Simulation summary

Calculations on Ba2Pd3Bi5 [Ibam] with r2SCAN+rVV10 yield a mean Ba Bader volume of 28.1 Å³, a mean Pd Bader volume of 23.8 Å³ and a mean Bi Bader volume of 30.7 Å³. Calculations on Br₆InNa₃Rb₂ [C2/m] with r2SCAN+rVV10 yield a mean Bader effective charge QB of Rb of 0.82 e, a mean Bader effective charge QB of Na of 0.88 e, a mean Bader effective charge QB of In of 0.70 e and a mean Bader effective charge QB of Br of -0.83 e. With r2SCAN, we obtain for CsTmP₄O₁₂·6H₂O [C2/c] a bulk modulus B0 of 31 GPa. With r2SCAN, we obtain for Ge₄LaNi₂Sr [Amm2] a CIE L* of 72, a colour parameter a* of 0.00, a CIELAB b* of 4 and a chroma C* of 4. Calculations on AlN₂Ti₄Zn [P6̄m2] with r2SCAN yield an ε2^inter(3 eV) of 14 and an ε2^inter(5 eV) of 11. With r2SCAN, we obtain for GeInV₆ [Pm3̄] a V-site Vzz of -1.70 ×10²¹ V/m², an EFG asymmetry (V) of 0.73, a modulus of the vanadium nuclear quadrupole coupling e²Qq/h of 2.14 MHz, a max. NQR freq. (V) of 0.432 MHz, an In-site Vzz of 1.21 ×10²¹ V/m² and an EFG asymmetry (In) of 0.00. Calculations on GeLa₇N₅ [Cmcm] with r2SCAN yield an atomic volume of 21.1 Å3/atom. Calculations on GaSiZr₄ [I422] with r2SCAN yield a Ga–Si nearest-neighbor distance of 2.69 Å and a Zr–Ga nearest-neighbor distance of 2.85 Å. With r2SCAN, we obtain for CdO₈P₂Pt [C2/m] a Cd 4d electron count per atom (filled states) of 9.9, a normalized first moment of the occupied Cd 4d projected density of states about the VBM of -6.72 eV, a Pt 5d electron count per atom (filled states) of 7.6, a normalized first moment of the occupied Pt 5d projected density of states about the VBM of -3.88 eV, a P 3p electron count per atom (filled states) of 1.1 and a normalized first moment of the occupied P 3p projected density of states about the VBM of -5.86 eV. With r2SCAN shifted to the HSE06 gap, we obtain for K2CN4O5 [P21/c] a photon energy at which the direct absorption coefficient reaches 1 μm⁻¹ of 4.39 eV, a computed E_onset − Eg of 0.07 eV, a photon energy at which the direct absorption coefficient reaches 10 μm⁻¹ of 4.52 eV, a direct optical absorption coefficient α at λ = 589 nm of 0.00 per μm and a photovoltaic efficiency limit of a 0.5 μm film from direct optical transitions of 0.0 %. Calculations on Ba6SeS3Br2 [C2/m] with r2SCAN+rVV10 (remark: metallic, and in good metals electrons carry most of the heat) yield a bulk-to-shear modulus ratio of 1.90, a compressional wave velocity of 3.83 km s⁻¹, a transverse sound velocity of 2.13 km s⁻¹, a mean sound speed of 2.37 km s⁻¹, a Debye temperature (ΘD) of 218 K and a minimum lattice thermal conductivity of 0.43 W m⁻¹ K⁻¹. Calculations on PbLuCuSe2S [Cmcm] with r2SCAN yield a mean Bader effective charge QB of Pb of 1.11 e, a mean Bader effective charge QB of Lu of 1.91 e, a mean Bader effective charge QB of Cu of 0.36 e, a mean Bader effective charge QB of Se of -1.09 e and a mean Bader effective charge QB of S of -1.19 e. With r2SCAN, we obtain for LaMgSn2 [I-42m] an ε2^inter(0.5 eV) of 34, an ε2^inter(0.75 eV) of 38, an ε2^inter(1 eV) of 35, an ε2^inter(1.25 eV) of 32, an ε2^inter(1.5 eV) of 33 and an ε2^inter(2 eV) of 30. With r2SCAN, we obtain for YNi5Si2 [Immm] a real part of the relative permittivity at 633 nm of -7.7 and an optical dielectric constant (imaginary part, 633 nm) of 18. Calculations on Ag₂InS₄Sn [Pmn2₁] with r2SCAN+rVV10 yield a modulus of elasticity in shear of 11.8 GPa, a Young's modulus (Y) of 32.9 GPa, a negative ratio of transverse to axial strain of 0.39, a theoretical density of 4.87 g/cc, a bulk modulus −V(∂P/∂V) of 47.6 GPa and an elastic anisotropy (universal index) of 0.68. Calculations on F₇LiYb₂ [Cmm2] with r2SCAN yield a Li-site Vzz of 0.33 ×10²¹ V/m², an EFG asymmetry (Li) of 0.06, a modulus of the lithium nuclear quadrupole coupling e²Qq/h of 0.323 MHz and a max. NQR freq. (Li) of 0.162 MHz.